## trigonal Ni<sub>2</sub>AgIn (space group P-3m1), Sn-for-In substitution (Sn<sub>In</sub>) (6-fold site), 1 in 9
r2SCAN+rVV10 results
substitutional energy: -0.42 eV

## PbAt2 (space group C2/m), Te substituting for At, 1 in 24
r2SCAN+rVV10 results
substitutional energy: 1.74 eV